Simulation summary

r2SCAN meta-GGA predicts that tetragonal BaIn$_3$Mg (I-4m2, tetragonal) (at a pressure of 2 GPa) has a ΔV/V of -4.367 %.
r2SCAN meta-GGA gives tetragonal BaCoP$_2$V (I-4m2, tetragonal) (at a pressure of 6 GPa) a ΔV/V of -6.365 %.
HSE06 hybrid DFT gives rhombohedral CdH$_{12}$O$_9$Te (R3, rhombohedral) (at a pressure of 1.5 GPa) a ΔV/V of -4.962 %.
GGA-PBEsol gives Mn6CN2 (P-31m, #162) (at 5 GPa) a ΔV/V of -1.925 %.
r²SCAN+D3(BJ) predicts that trigonal As$_2$Te (P-3m1, trigonal) (at a pressure of 1 GPa) has a ΔV/V of -2.374 %.
r2SCAN meta-GGA gives tetragonal Cu$_4$Ni$_3$Rh (I4/mmm, tetragonal) (at a pressure of 15 GPa) a ΔV/V of -6.340 %.
r2SCAN meta-GGA gives tetragonal Ag$_5$Li$_3$ (P4/mmm, tetragonal) (at a pressure of 3 GPa) a ΔV/V of -6.798 %.
HSE06+D3 gives C5H12O4 (I-4) (at 4 GPa) a ΔV/V of -11.34 %.
r2SCAN meta-GGA gives trigonal HfMo$_2$V$_8$W (P3m1, trigonal) (at a pressure of 5 GPa) a ΔV/V of -2.224 %.
r2SCAN meta-GGA gives rhombohedral C$_3$SiZr$_8$ (R-3m, rhombohedral) (at a pressure of 8 GPa) a ΔV/V of -6.516 %.
r2SCAN meta-GGA predicts that hexagonal GeN$_2$Sc$_3$ (P6$_3$/mmc, hexagonal) (at a pressure of 6 GPa) has a ΔV/V of -3.648 %.
HSE06 hybrid DFT predicts that tetragonal AgCr$_2$O$_8$Sc (I-4m2, tetragonal) (at a pressure of 12 GPa) has a ΔV/V of -8.760 %.
r2SCAN meta-GGA predicts that tetragonal Nb$_4$Ti (I4/m, tetragonal) (at a pressure of 1.5 GPa) has a ΔV/V of -0.921 %.
HSE06 hybrid DFT gives trigonal BIn$_3$N$_8$Y$_4$ (P3m1, trigonal) (at a pressure of 2.5 GPa) a ΔV/V of -1.851 %.
rVV10 gives triclinic C$_{17}$H$_{13}$F$_3$O$_5$S (P-1, triclinic) (at a pressure of 0.5 GPa) a ΔV/V of -3.442 %.
HSE06 hybrid DFT predicts that Ag2PbSiO4 (I-4) (at 4 GPa) has a ΔV/V of -4.128 %.
r2SCAN meta-GGA predicts that tetragonal AuMo$_2$ (I4/mmm, tetragonal) (at a pressure of 5 GPa) has a ΔV/V of -1.968 %.
HSE06+D3 predicts that tetragonal H$_8$Si (I-4m2, tetragonal) (at a pressure of 2 GPa) has a ΔV/V of -24.84 %.
r2SCAN meta-GGA predicts that rhombohedral C$_7$Si$_4$Ti$_3$ (R3m, rhombohedral) (at a pressure of 3 GPa) has a ΔV/V of -1.475 %.
HSE06+D3 predicts that rhombohedral CS$_{14}$ (R-3m, rhombohedral) (at a pressure of 1 GPa) has a ΔV/V of -10.90 %.
r2SCAN meta-GGA predicts that Mg4HgTe5 (R-3m) (at 1 GPa) has a ΔV/V of -1.864 %.
GGA-PBEsol gives trigonal CaO$_3$Zn$_2$ (P3m1, trigonal) (at a pressure of 6 GPa) a ΔV/V of -4.695 %.
r²SCAN+D3(BJ) gives rhombohedral S$_2$Se$_2$SnW (R3m, rhombohedral) (at a pressure of 4.5 GPa) a ΔV/V of -8.367 %.
HSE06 hybrid DFT gives InAlSe2 (I-42d) (at 0.5 GPa) a ΔV/V of -2.084 %.
GGA-PBEsol gives Gd2CuO4 (I4/mmm) (at 8 GPa) a ΔV/V of -4.643 %.
HSE06 hybrid DFT predicts that tetragonal GeMgP$_2$ (I-42d, tetragonal) (at a pressure of 6 GPa) has a ΔV/V of -6.920 %.
r2SCAN meta-GGA gives rhombohedral O$_{12}$WY$_6$ (R-3, rhombohedral) (at a pressure of 4 GPa) a ΔV/V of -2.390 %.
HSE06+D3 gives rhombohedral F (R-3m, rhombohedral) (at a pressure of 4 GPa) (remark: doubtful: two programs disagree under rVV10) a ΔV/V of -25.18 %.
r2SCAN meta-GGA predicts that rhombohedral Cu$_4$In$_2$Sn (R-3m, rhombohedral) (at a pressure of 3 GPa) has a ΔV/V of -4.341 %.
r2SCAN meta-GGA gives tetragonal Al$_2$Au$_2$Ba (P4/nmm, tetragonal) (at a pressure of 0.5 GPa) a ΔV/V of -0.690 %.
r2SCAN meta-GGA predicts that Lu4AsTe3 (Cmmm, #65) (at 1.5 GPa) has a ΔV/V of -2.027 %.
r2SCAN meta-GGA predicts that hexagonal N$_2$Sc$_3$Y (P6$_3$/mmc, hexagonal) (at a pressure of 2 GPa) has a ΔV/V of -2.027 %.